At the r²SCAN level, gallium(III) arsenide in F-43m (in tension along [110], other stresses relaxed) shows a relative change in volume ΔV/V0 under 15% tensile strain of 7.2 %, a relative change in volume ΔV/V0 under 17.5% tensile strain of 8.0 %, a relative change in volume ΔV/V0 under 20% tensile strain of 8.8 %, a relative change in volume ΔV/V0 under 22.5% tensile strain of 9.4 %, a relative change in volume ΔV/V0 under 25% tensile strain of 9.2 % and a relative change in volume ΔV/V0 under 27.5% tensile strain of 8.6 %.